Simulation summary

Q: What does r2SCAN give for ClLiMgS4Ta2 [P-6c2]?
A: The volume is 17.4 Å³/atom.